DFT results

1. BaPdCuSn2 (P4/nmm): r²SCAN magnitude of the Pd quadrupole coupling constant 27.5 MHz, highest ν_NQR(Pd) 8.24 MHz, electric field gradient Vzz at Cu 0.22 ×10²¹ V/m², ηQ(Cu) 0.00, magnitude of the Cu quadrupole coupling constant 1.15 MHz, highest ν_NQR(Cu) 0.577 MHz
2. tetragonal Ca2MgGa7 (P-4m2): r²SCAN magnitude of the Mg quadrupole coupling constant 6.44 MHz, highest ν_NQR(Mg) 1.93 MHz